When MgHfN<sub>2</sub> (space group R-3m, #166) is calculated with DFT-HSE06, the valence-band N<sub>v</sub>*K* at the HSE06 level is 1.0, the hole mass m<sub>h</sub> along the lowest-mass direction with the HSE06 hybrid functional is 0.60 m_0, the maximum effective mass of holes over all directions with the HSE06 hybrid functional is 1.93 m_0, the min[E<sub>VB1</sub>(k) − E<sub>VB2</sub>(k)] for the top two valence bands near the VBM (HSE06) is 0.08 eV, the assured valence-band Fermi surface complexity factor N<sub>v</sub>*K* from HSE06 is 1.0 and the assured m*<sub>DOS</sub>,h (HSE06) is 0.79 m_0.

We ran DFT-HSE06 on BaPbS2 (space group C2/c) and found that its valence-band N<sub>v</sub>*K* at the HSE06 level is 2.7, its hole mass m<sub>h</sub> along the lowest-mass direction with the HSE06 hybrid functional is 0.37 m_0, its maximum effective mass of holes over all directions with the HSE06 hybrid functional is 5.06 m_0, its min[E<sub>VB1</sub>(k) − E<sub>VB2</sub>(k)] for the top two valence bands near the VBM (HSE06) is 0.16 eV, its assured valence-band Fermi surface complexity factor N<sub>v</sub>*K* from HSE06 is 2.7 and its assured m*<sub>DOS</sub>,h (HSE06) is 1.06 m_0.